| compound | symmetry | system | theory | ionization potential (IP) [eV] |
|---|---|---|---|---|
| barium carbonate (BaCO3) | Pnma | (001) surface plane, t_film = 17.8 Å | LDA | 4.42 |